Q: What does SevenNet-l3i5 (machine-learned potential) give for TaGe2 (tantalum digermanide) in No. 139?
A: The minimum optical phonon frequency ω_min at the Γ point (imaginary modes negative) is 120.0 1/cm.

Task: estimate the DFT-HSE06 result for a 2D slab of SnSb2Te4.
Answer: electron affinity (EA) 4.14 eV